First-principles data

* bare TiN(100) vs. amorphous SiO2 (4.1 OH nm⁻²), initial uptake of (cyclopentadienyl)tris(dimethylamido)zirconium with no inhibitor, precursor partial pressure 10 Pa: transition-state theory on optB88-vdW//r²SCAN+rVV10 (no better than guessing on published processes) (remark: r2SCAN+rVV10 missed its lab check on sticking probabilities; first steps on ideal surfaces, not a film's selectivity; one patch of a glass that a learned potential made; the slab has a lower form; this approach missed its lab check on selectivity; uptake on SiO2 may be too high; uptake on TiN(100) may be too high) log10 of the uptake rate on TiN(100) over that on SiO2 at 150 °C 0.0, log10 of the uptake rate on TiN(100) over that on SiO2 at 250 °C 0.0, log10 of the uptake rate on TiN(100) over that on SiO2 at 350 °C -1.2